compound  system  method  remark  absolute IR intensity A per cell (E-field perpendicular to the surface) [km/mol]
Q³ α-cristobalite SiO₂(101) surface (4.9 SiOH nm⁻²)  band of the O-H stretch of OH bonded to Si (one mode per cell) at the reacting site after the step O-H* + SiMe3(OEt) → O-SiMe2(OEt)* + CH4, slab model with a cell area of 1.6 nm²  r2SCAN+rVV10  not checked against measurements; the product may have lower forms  2.6